Simulation summary

Calculations on one He atom in amorphous SiO2 of low density with transition-state theory on r²SCAN on r²SCAN+rVV10 geometries (remark: not checked against measurements; the glass is a bond-switching model; may be far too high, as there is hardly a barrier; uncertain by an order of magnitude or more; a real film may be far more permeable; in some cells what the saddle joins is unconfirmed, or the top is approximate, as no saddle converged) yield a log10 of the permeability in mol/(m s Pa) (dilute gas, 25 °C, median over 5 cells) of -12.9, a log10 of the permeability in mol/(m s Pa) (dilute gas, 200 °C, median over 5 cells) of -12.7, a log10 of the permeability in mol/(m s Pa) (dilute gas, 400 °C, median over 5 cells) of -12.6 and a log10 of the permeability in mol/(m s Pa) (dilute gas, 900 °C, median over 5 cells) of -12.4.

With transition-state theory on PBE0-D3(BJ) on r²SCAN+rVV10 geometries, we obtain for one Kr atom in organosilicate glass (SiCOH) with CH3/Si = 2/3 (Si27C18O45H54 model) (remark: not checked against measurements; the glass is a bond-switching model; uncertain by an order of magnitude or more; a real film may be far more permeable; in some cells one of the path's saddles is unconfirmed, so the barrier may be too low) a log10 of the permeability in mol/(m s Pa) (dilute gas, 25 °C, median over 5 cells) of -18.8, a log10 of the permeability in mol/(m s Pa) (dilute gas, 200 °C, median over 5 cells) of -17.0 and a log10 of the permeability in mol/(m s Pa) (dilute gas, 400 °C, median over 5 cells) of -16.1.

With transition-state theory on r²SCAN on r²SCAN+rVV10 geometries, we obtain for one HF molecule in H-containing amorphous SiOCN (11 at.% H, simulated as Si40O40N18C10H14) (remark: not checked against measurements; the glass is a bond-switching model; for the intact gas, which may also react with the glass; uncertain by an order of magnitude or more; a real film may be far more permeable; in some cells one of the path's saddles is unconfirmed, so the barrier may be too low, or the gas only turns or shifts at the saddle) a log10 of the permeability in mol/(m s Pa) (dilute gas, 200 °C, median over 5 cells) of -13.3 and a log10 of the permeability in mol/(m s Pa) (dilute gas, 400 °C, median over 5 cells) of -13.3.

Calculations on one CO2 molecule in Si42C10O64 model of amorphous silicon oxycarbide containing 9 at.% carbon and no hydrogen (diffusion bottleneck in a single cell, its center 2.83 Å from the closest atom of the guest-free glass, closest contact d(C–O) = 2.84 Å) with transition-state theory on r²SCAN+rVV10 (remark: not checked against measurements; the glass is a bond-switching model; for the intact gas, which may also react with the glass; one of the path's saddles is unconfirmed, so the barrier may be too low; uncertain by an order of magnitude or more; a real film may be far more permeable) yield a log10 of the permeability in mol/(m s Pa) (that cell's, dilute gas, 200 °C) of -12.1, a log10 of the permeability in mol/(m s Pa) (that cell's, dilute gas, 400 °C) of -12.8 and a log10 of the permeability in mol/(m s Pa) (that cell's, dilute gas, 900 °C) of -13.4.